Calculated properties

LDA predicts that a neutral vacant S site (site 5 of 7) in triclinic W3TaS7Te (P1, triclinic) (24-atom cell) has a density of states within about 0.4 eV of the Fermi energy of 0.307 states/eV per atom.

SCAN+rVV10 predicts that the neutral Pd self-interstitial in hexagonal PdSrP (P-6m2, hexagonal) (24-atom cell) (remark: doubtful) has a density of states within about 0.4 eV of the Fermi energy of 0.397 states/eV per atom.

r²SCAN+SOC gives Te-site Sb (site 1 of 2) in rhombohedral InScTe2 (R3m, rhombohedral) (1 in 14) a density of states within about 0.4 eV of the Fermi energy of 0.124 states/eV per atom.

optB88-vdW gives rhombohedral Cu4Ag3 (R-3m, rhombohedral) a density of states within about 0.4 eV of the Fermi energy of 0.282 states/eV per atom.

LDA predicts that a neutral Ti vacancy (3-fold site) in Ti7As2S2 (Imm2) (33-atom cell) has a density of states within about 0.4 eV of the Fermi energy of 0.788 states/eV per atom.

TM predicts that rhombohedral TaS2 (R-3m, rhombohedral) has a density of states within about 0.4 eV of the Fermi energy of 0.469 states/eV per atom.

r²SCAN+SOC predicts that orthorhombic Pd4Zr3P4 (Immm, orthorhombic) has a density of states within about 0.4 eV of the Fermi energy of 0.364 states/eV per atom.

r2SCAN predicts that cubic ZnRhSb (F-43m, cubic) has a density of states within about 0.4 eV of the Fermi energy of 0.518 states/eV per atom.

rVV10 predicts that the neutral Se self-interstitial in triclinic PtSn2TiSe8 (P1, triclinic) (24-atom cell) has a density of states within about 0.4 eV of the Fermi energy of 0.311 states/eV per atom.

GAM gives a neutral vacant Zn site (site 1 of 3) in orthorhombic GaZn5Ca6 (Cmmm, orthorhombic) (36-atom cell) a density of states within about 0.4 eV of the Fermi energy of 0.682 states/eV per atom.

r²SCAN+D3(BJ) predicts that triclinic ordered PtSe1.4S0.2Te0.4 (P-1, triclinic) (far pair) has a density of states within about 0.4 eV of the Fermi energy of 0.236 states/eV per atom and a pair association energy (negative favors association) of -0.009 eV.

r²SCAN+D3(BJ) predicts that monoclinic PdAgPt4Ge2 (Cm, monoclinic) has a density of states within about 0.4 eV of the Fermi energy of 0.332 states/eV per atom and a ΔE_mix vs. C2/m Pt2PdGe and C2/m Pt2AgGe of 4.919 meV per atom.